[r²SCAN+rVV10] Si0.5Ge0.5(100) decorated with OH on each dimer's Si atom and H on its Ge atom, zigzag along the row, gain peak (mostly the antisymmetric C-H stretch of CH3 bonded to N; the higher in wavenumber of 2 such) in the infrared difference spectrum (after less before, reacting groups only, field normal to the surface, 20 cm-1 line width) of the step O-H* + Hf(NMe2)4 → O-Hf(NMe2)3* + HNMe2, 1.2 nm² surface cell (remark: one random arrangement of the alloy; the product may have lower forms): harmonic normal-mode frequency = 3075 cm^-1
[LAK on r²SCAN geometries] amorphous In-Ga-Zn-O (In:Ga:Zn = 1:1:2), In atom (neighbours O at 2.02, 2.11, 2.20, 2.26 and 2.28 Å; nearest metal Zn at 2.96 Å; 2.24 Å from the defect) at an O vacancy with one H 2.1 Å away (charge 0; as H on metal; the missing O was bonded to 1 In, 1 Ga and 2 Zn; the metals nearest to the vacant site are Zn at 1.6 Å, Zn at 1.9 Å, In at 2.2 Å, Ga at 3.0 Å and Ga at 3.5 Å) (remark: a learned potential made the glass; it may ionize in a larger cell; this form is never the stable one in HSE06): s-orbital spin population in the atom's PAW sphere = 0.004 electrons, np↑ − np↓ within the atomic PAW sphere = 0.009 electrons, d-orbital spin population in the atom's PAW sphere = 0.008 electrons